Crystal, Case, Functional, Remark, ΔE_ads relative to the clean surface (positive = weaker adsorption) [eV]
Si3H8 adsorbed on Ru/Si-terminated CsCl-type RuSi(110) precovered with 14.4 Si per nm², 0.97 nm² cell, optB88-vdW//rev-vdW-DF2, the same calculation in rev-vdW-DF2 missed its lab check on clean surfaces; an adsorbate has partly split; it may split as it lands; the clean surface was searched harder than the layer; it binds differently on the clean surface, 2.84
Rh(acac)(CO)2 on B-covered Rh(211) at 11.2 B per nm², "1.78 nm² cell, acac: acetylacetonate", r²SCAN+rVV10//rev-vdW-DF2, the same calculation in rev-vdW-DF2 missed its lab check on clean surfaces; the surface itself rearranges; an adsorbed state may be short-lived; the slab's lower magnetic state isn't used; it binds differently on the clean surface, 0.91